Computed values

Crystal & Symmetry & Functional & Remark & Bulk-to-shear modulus ratio & Compressional wave velocity [km s⁻¹] & Transverse acoustic velocity [km s⁻¹] & Debye-averaged speed of sound [km s⁻¹] & θ_Debye [K] & Minimum lattice thermal conductivity [W/(m K)] \\
\hline
Al₅AgTe₈ & No. 216 & r²SCAN+rVV10 & - & 2.88 & 3.91 & 1.90 & 2.14 & 210 & 0.47 \\
Ca₄Sr₈Ba & No. 87 & DFT-r2SCAN & metallic, and in good metals electrons carry most of the heat & 1.98 & 3.05 & 1.67 & 1.87 & 148 & 0.25 \\